Simulation summary

| crystal | space group | system | method | remark | electron effective mass [m0] |
|---|---|---|---|---|---|
| InAl2YN4 | P2/m, No. 10 | - | DFT (LDA) | - | 0.30 |
| Sb2Se3 | Pnma | sheet, 1 layer | PBE+D3(BJ) | doubtful | 0.14 |
| PtCs2Cl3Br3 | R3m, No. 160 | - | DFT-PBE | - | 0.86 |
| BiSbBr6 | C2, No. 5 | - | DFT (LDA) | - | 0.57 |
| ordered Al0.5Ga0.5P | Cm, No. 8 | - | r2SCAN+D3(BJ) | doubtful | 0.36 |
| PAsO4 | Pnma, No. 62 | 2D slab, 1 monolayer | r2SCAN+D3(BJ) | doubtful | 1.65 |
| ordered AlAs0.25P0.75 | P-43m, No. 215 | - | DFT-PBE | - | 0.31 |
| WSSe | R3m | sheet, 1 layer | PBE+D3(BJ) | doubtful | 0.65 |